orthorhombic Sc$_{2}$BiSbO$_{8}$ (010) in Cmmm, orthorhombic, 10.4-Å-thick slab; HSE06; calculated direct band gap: 2.244 eV
PdF4 in I41md, Ag substituting for Pd, 1 in 8; HISS; calculated maximum gap around the Fermi energy: 2.475 eV; calculated HOMO-LUMO gap: 2.475 eV; net spin magnetisation per cell: 1 μ_B; maximum local spin moment: 0.355 μ_B
tetragonal Sr$_{2}$RuRhSi$_{2}$ in P-4m2, tetragonal, neutral Rh on the Si site (Rh$_{\mathrm{Si}}$), 24-atom supercell, elemental reference states; r²SCAN (remark: doubtful: it includes the strain energy of another functional's geometry); defect formation energy: 2.3 eV
tetragonal Ba$_{2}$Ag$_{2}$CoO$_{2}$Se$_{2}$ (100) in I4/mmm, tetragonal, 4.0-Å-thick slab; PBEsol; electronic density of states near the Fermi level (within about 0.2 eV): 0.360 states/eV per atom; DOS spin polarization near E$_{F}$: -71.87 %; maximum local spin moment: 2.239 μ_B
La2Au3Ag in Fmmm, Hg substituting for Au (site 1 of 2), 1 in 18; PET-OMAD-S (machine-learned potential) (remark: doubtful: it relaxed to a cell whose proportions differ from the given one's by over 8%); substitutional energy: 0.1 eV
InGaAl2N3P in Cm; GW (G₀W₀@r²SCAN); calculated bandgap energy: 0.8 eV
monoclinic MnCoO$_{4}$ in C2/m, monoclinic, Tc atom occupying a Mn lattice site (Tc$_{\mathrm{Mn}}$), 1/6 substitution; r²SCAN; net spin magnetisation per cell: 18 μ_B; maximum local spin moment: 2.662 μ_B
KHO in P21/c; optB88-vdW (remark: doubtful: it includes the strain energy of another functional's geometry); heat of formation: -1.6 eV/atom [expt.: KHO (P21/m): formation enthalpy -425.85 kJ/mol, or -1.4712 eV/atom (298 K)]